Simulation summary

r²SCAN gives C40 titanium disilicide a G of 129 GPa and an E-modulus of 301 GPa. Measurements on TiSi2 (Fddd) find a shear modulus of 115 GPa and a Young's modulus of 264 GPa (293 K). r²SCAN+rVV10 predicts that Sr10Bi4O3 (I4/mmm) has a G of 22 GPa and an E-modulus of 55 GPa.